1. Q³ α-cristobalite SiO2(101) surface (4.9 SiOH nm⁻²), band of the symmetric C-H stretch of CH3 bonded to C (6 modes per cell) at the reacting site after the step O-H* + Hf(NEt2)4 → O-Hf(NEt2)3* + HNEt2, 1.6 nm² cell: r²SCAN+rVV10 (remark: not checked against measurements; the product may have lower forms) infrared intensity (per cell, field normal to the surface) 40 km/mol
2. amorphous InGaZnO4, In atom (with a share of the trapped electrons; neighbours O at 2.16, 2.18, 2.43 and 2.59 Å; nearest metal Ga at 2.75 Å; 1.73 Å from the defect) at an O vacancy with one H 4.0 Å away (charge -1; as H on metal; the missing O was bonded to 1 In, 1 Ga and 1 Zn; the metals nearest to the vacant site are Ga at 1.4 Å, In at 1.7 Å, Zn at 2.2 Å, Zn at 3.3 Å and In at 3.5 Å): HSE06 ΔSCF on r²SCAN geometries (remark: not checked against measurements; a learned potential made the glass; metals trap two of the electrons, and in HSE06 such forms are almost never as stable as charge +1; without the cell's charged background, about 0.2 eV higher per unit of positive charge) core-level In 3d binding-energy shift (relative to its element's mean in the defect-free film) -0.14 eV
3. the product complex of the gas-phase ligand exchange In(CH3)3 + Al(N(CH3)2)3 → In(N(CH3)2)(CH3)2 + Al(N(CH3)2)2(CH3), singlet: ωB97X-D3(BJ) entropy at 298 K and 1 bar relative to the separated reactants -219.0 J/(mol K), In-N distance (additional bond between the two reactants) 2.23 Å, In-N Mayer bond order (additional bond between the two reactants) 0.37, total Hirshfeld charge on the first reactant's atoms -0.07 e
4. VN (vanadium mononitride) in #187, solute Ta atoms, rich limits set by the pure elements or spontaneous vacancies, ignoring other compounds: RPBE on r²SCAN geometries (remark: the same calculation in r2SCAN missed its lab check) equilibrium activation energy of diffusion by V vacancies, from its most stable site (V-rich) 6.50 eV, equilibrium activation energy of diffusion by V vacancies, from its most stable site (N-rich) 4.55 eV
5. bare diamond(100), with symmetric dimers (2×1), O atom (bonded to Mo) of intact adsorbed MoO2Cl2, coverage 0.99 per nm²: r²SCAN on r²SCAN+rVV10 geometries (remark: partly dissociated, with a bond stretched by over 18%; less sure, as electrons probably drifted into a level that the hole pulls down) Bader charge of O (with the core hole, counting its charge) -0.50 e, adsorbate's gain of Bader electrons with the core hole (which overstates the charge transfer) 0.56
6. Mo (molybdenum) in #229, cleavage fracture on a (100) plane decorated with Se_Mo substitutional defects, 2.52 Se per nm² or 1 per 4 primitive cells of the plane, neutral cell, cut between atomic planes 1.58 Å apart: r²SCAN (remark: not checked against measurements; r2SCAN probably overstates the clean faces' magnetism) change in the rigid work of separation per Se atom (from the pure crystal's) -3.38 eV, peak traction (in rigid separation) 35.5 GPa, relative change in the peak traction (from the pure crystal's) -17.1 %
7. MoC in P-6m2, Rh migration by the vacancy mechanism, on Mo's site, paired with a vacancy of Mo: RPBE on r²SCAN geometries (remark: the same calculation in r2SCAN missed its lab check) activation energy of diffusion at a fixed vacancy concentration 2.69 eV
8. cubic Sc2O3 in Ia-3, vacancy of O, net spin 1 μB at charge +1 and 0 μB at charge 0: HISS (remark: such barriers missed their lab check, and real ones can be far lower) classical capture barrier from the configuration-coordinate curves (electron capture at charge +1) 0.24 eV, Marcus capture barrier (electron capture at charge +1) 0.20 eV
9. pristine Ru(0001), band of the Al-C stretch of CH3 bonded to Al (mixed with the rock of CH3 bonded to Al; one mode per cell) at the reacting site after the step AlMe3 → AlMe2* + Me*, 1.0 nm² cell: rev-vdW-DF2 (remark: such values missed their lab check in r2SCAN+rVV10; the product may have lower forms) harmonic wavenumber 640 cm-1
10. metal-insulator-metal stack (monoclinic HfO2(001), TaC(001) electrodes), C atom (bonded to 6 Ta at 2.18 to 2.24 Å; 3.1 Å from the defect's centre; 2.2 Å into the electrode from the electrode's outer plane) at a C vacancy (4.4 Å into the electrode from the electrode's outer plane) in a stack: PBEsol ΔSCF on r²SCAN geometries (remark: atoms' shifts narrowly missed their lab check; one small model of the interface; the stack has a lower, rebuilt form) core-level C 1s binding-energy shift (relative to the same atom without the defect) 0.12 eV, initial-state part of the C 1s shift (relative to the same atom without the defect) 0.06 eV, final-state (screening) part of the C 1s shift (relative to the same atom without the defect) 0.06 eV
11. TiSi2 (titanium disilicide) in #63, C49 structure, axes a < c < b, in tension along [010], other stresses relaxed: r²SCAN (remark: not checked against measurements) engineering tensile strain at the peak stress 23.8 %
12. wurtzite aluminum nitride in #186, nearest-neighbor Ca_Al–O_N pair, in its lowest form at each charge: HSE06 (remark: not checked against measurements) transition level above the valence band top at a hydrostatic volume change of -1.5% (+1/0) 0.520 eV, transition level above the valence band top at a hydrostatic volume change of +1.5% (+1/0) 0.524 eV, transition level above the valence band top at -2% biaxial strain in the (001) plane (+1/0) 0.719 eV, transition level above the valence band top at +2% biaxial strain in the (001) plane (+1/0) 0.325 eV, transition level above the valence band top at -1% strain under uniaxial stress along [100] in the most favourable orientation (+1/0) 0.562 eV, transition level above the valence band top at +1% strain under uniaxial stress along [100] in the most favourable orientation (+1/0) 0.485 eV
13. RuTi in #221, Sc diffusion by exchange with a vacancy, starting from Sc on Ru's site and a vacancy of Ru, whose lowest pair has Sc moved to Ti's site: optB86b-vdW on r²SCAN geometries (remark: not checked against measurements; a structure wasn't relaxed in its final electronic state; an upper bound; activation energies built on it missed their lab check) migration barrier (in all three dimensions) 4.25 eV, top of the highest hop in which the guest moves (above the lowest guest-vacancy pair) 2.71 eV
14. amorphous In-Ga-Zn oxide (In:Ga:Zn = 1:3:6), H atom (of a hydroxyl; nearest O at 0.979 and 1.97 Å; its O has Zn at 1.96 Å (which has 4 O), Zn at 2.00 Å (4 O), Zn at 2.21 Å (4 O)) at interstitial H (charge +1; as a hydroxyl; nearest metals Zn at 2.4 Å, Zn at 2.4 Å, Zn at 2.6 Å, Ga at 2.8 Å and Zn at 2.8 Å): LAK on r²SCAN geometries (remark: such values missed their lab check, which had only other elements; a learned potential made the glass; includes a lasting rearrangement of the glass) quadrupole coupling C_Q of ²H 0.255 MHz, field-gradient asymmetry η 0.05
15. clean α-Al2O3(1-102), N atom (bonded to 2 C, and to Al of the surface) of intact adsorbed pyridine, coverage 0.82 per nm²: PBEsol ΔSCF on r²SCAN+rVV10 geometries (remark: not checked against measurements) core-level N 1s binding-energy shift (relative to N bonded to 2 C in gaseous pyridine) 0.94 eV
16. amorphous InGaZnO_x (In/Ga/Zn molar ratio 5/1/6), O atom (bonded to 1 In and 3 Zn; 3.10 Å from the defect) at an O vacancy (charge 0; the missing O was bonded to 1 In and 2 Zn; nearest metals In at 1.3 Å, Zn at 1.7 Å, Zn at 2.7 Å, Zn at 2.8 Å and Zn at 3.2 Å): LAK on r²SCAN geometries (remark: such values missed their lab check; a learned potential made the glass; includes a lasting rearrangement of the glass) quadrupole coupling C_Q of ¹⁷O -1.65 MHz